Calculated properties

BiFe₂SbO₈ in Immm, no. 71, +2.4% [100] uniaxial strain, lateral dimensions fixed by r²SCAN+rVV10 -> total magnetic moment per atom 0.00 μ_B/atom
L12 TiPd3 in Pm-3m, +1.5% biaxial strain in the (111) plane by OFR2 (remark: doubtful: the average over energy may be far from the value at the Fermi level itself, and can even change the other way) -> DOS near E_F (about ±0.2 eV) 0.521 states/eV per atom
W₅TiSb₂ in P-4m2, no. 115 by HSEsol -> calculated energy band gap 0.00 eV
Hg₃NBr₃ in Pm, no. 6 by DFT-PBEsol -> bulk modulus K 29 GPa